Computed values

Task: estimate the ωB97M-V//ωB97X-D3(BJ) result for the gas-phase dissociation OsO3F → OsO3 + F (remark: not checked against measurements).
Answer: bond dissociation energy at 0 K 2.58 eV

Task: estimate the r2SCAN-D4//ωB97X-D3(BJ) result for the gas-phase dissociation AlHMe2 → AlHMe + CH3 (remark: not checked against measurements).
Answer: bond dissociation energy at 0 K 3.25 eV

Task: estimate the ωB97M-V//ωB97X-D3(BJ) result for the gas-phase dissociation SeH(OtBu) → Se(OtBu) + H (remark: not checked against measurements).
Answer: bond dissociation energy at 0 K 2.90 eV

Task: estimate the CCSD(T)//ωB97X-D3(BJ) result for NHCl2 → NCl2 + H (gas phase) (remark: not checked against measurements).
Answer: bond dissociation energy at 0 K 3.37 eV